Calculated properties

compound  space group  system  theory  remark  result
a-In-Zn-O (cation ratio In:Zn = 1:1)  -  O atom (bonded to 2 In and 1 Zn; 3.24 Å from the defect) at interstitial H (charge +1; as a hydroxyl; nearest metals Zn at 2.4 Å, In at 2.5 Å, Zn at 2.6 Å, In at 2.7 Å and Zn at 2.7 Å)  HSE06 on r²SCAN geometries  such values missed their lab check; a learned potential made the glass; includes a lasting rearrangement of the glass  C_Q(¹⁷O) 4.53 MHz
quartz (SiO$_2$)  P3$_2$21  $\mathrm{Zr_{Si}}$ defect, charge -1, spin 1/2, about C2 symmetry, nucleus: O with 1 Si at 1.58 Å and 1 Zr at 2.02 Å, 2.02 Å from the atom with the most spin, mean of 2 alike  DD-PBE0 on HSE06 geometries  a lower, rearranged state exists  ¹⁷O hyperfine coupling (A$_{xx}$ + A$_{yy}$ + A$_{zz}$)/3 1.23 MHz; ¹⁷O dipolar hyperfine coupling T (A∥ = a$_{iso}$ + 2T) -4.02 MHz; nuclear quadrupole coupling constant of ¹⁷O -2.67 MHz; ∫(ρ↑ − ρ↓) dV over the atom's Voronoi cell 0.047 electrons
the gas-phase dissociative ionization e⁻ + 1-C4H8 → allyl⁺ + CH3 + 2 e⁻  -  parent molecule: 1-butene, allyl: allyl radical  B2GP-PLYP-D3(BJ)//ωB97X-D3(BJ)  this method's mean absolute error is over its lab check's limit  thermochemical onset at 0 K 11.06 eV
2H-MoSe$_2$  -  $\mathrm{Re_{Mo}}$ defect  DD-RSH-CAM  -  highest thermodynamically stable charge state 1 e
trifluoroacetylacetone (enol) adsorbed on bare Ir(111)  -  coverage 0.98 × 10¹⁴ cm⁻², molecular state  r²SCAN+rVV10  -  Q$_{Bader}$(adsorbate), net -0.42 e; change in surface work function due to the adsorbate -0.31 eV
amorphous In-Zn oxide (In:Zn = 1:3)  -  H atom (neighbours Zn at 1.63 Å (which has 3 O), Zn at 1.86 Å (3 O), In at 2.30 Å (5 O); nearest O at 2.76 and 2.89 Å; H at 1.98 Å) at an O vacancy holding two H (charge +1; as two H on metals; the missing O was bonded to 1 In and 3 Zn; nearest metals Zn at 1.9 Å, Zn at 2.1 Å, Zn at 2.2 Å, In at 2.4 Å and Zn at 3.0 Å)  HSE06 on r²SCAN geometries  a learned potential made the glass; the structure isn't a minimum in HSE06; this form is never the stable one in HSE06  isotropic hyperfine coupling a$_{iso}$(¹H) 253 MHz; principal hyperfine parameter A$_{ii}$ of ¹H (smallest in magnitude) 250 MHz; principal hyperfine parameter A$_{ii}$ of ¹H (second largest in magnitude) 251 MHz; A$_{max}$(¹H) (hyperfine principal value of largest magnitude) 257 MHz
H adsorbed on clean InP(110), coverage 12.2 nm⁻²  -  reaction H(g) → H(surface), surface area of 1.47 nm² per cell  rev-vdW-DF2//r²SCAN+rVV10  r2SCAN+rVV10 missed its lab check on metals; a rebuilt layer, which a real surface needn't reach  ΔE$_r$ averaged over coverage from 0 to this value -2.43 eV
zinc-blende GaAs  F-43m  Sc on Ga's site, neutral  hybrid DFT (HSE06)  from a small supercell, whose images affect the defect strongly  isotropic on-site force constant of Sc 10.3 eV/Å²